Computed values

The reaction RuCpEt(CO)2 → Ru(C5H5)Et(CO)* + CO (RuCpEt(CO)2 = dicarbonyl(cyclopentadienyl)(ethyl)ruthenium) at a full inhibitor layer of (dimethylamino)trimethylsilane (bound by SiMe3(NMe2) + H* → SiC3H9* + C2H7N; 2.8 per nm²), less one molecule per cell, on amorphous SiO2 with 4.1 OH/nm² (1.45 nm² cell, gas at 10 Pa) was studied in transition-state theory on ωB97M-V//r2SCAN+rVV10 (remark: not checked against measurements; one patch of a glass that a learned potential made; the slab has a lower form; with estimated vibrations), where its log10[k(250 °C)/s⁻¹] for the adsorbed precursor state reacting equals -7.2.

Within transition-state theory on rev-vdW-DF2//r2SCAN+rVV10, the reaction MoCl5 → MoCl4* + Cl* at a full inhibitor layer of butylphosphonic acid (bound by BuPO3H2 + OH* → PC4H10O3* + H2O; 5.4 per nm²) on amorphous Al2O3 with 7.2 OH/nm² (1.11 nm² cell, gas at 10 Pa) (remark: not checked against measurements; from a constrained structure, not a true saddle; one patch of a glass that a learned potential made; the reference layer relaxed to a lower form; the slab has a lower form; with estimated vibrations) is found to have a log10[k(400 °C)/s⁻¹] for the adsorbed precursor state reacting of -62.4.